DFT results

crystal, space group, case, theory, result
HfTa3O8, "Immm, #71", -, DFT (LDA), average DOS within approximately ±0.4 eV of the Fermi level 0.434 states/eV per atom
PdNi3Si4, "Pm, #6", +2.4% strain applied along the [001] axis, DFT-PBEsol, cell volume per atom 12.6 Å^3/atom